DFT results

When BaLi2O2 [No. 141] is calculated with PBEsol+D3, the hole conductivity effective mass (directional harmonic mean) is 1.090 m0.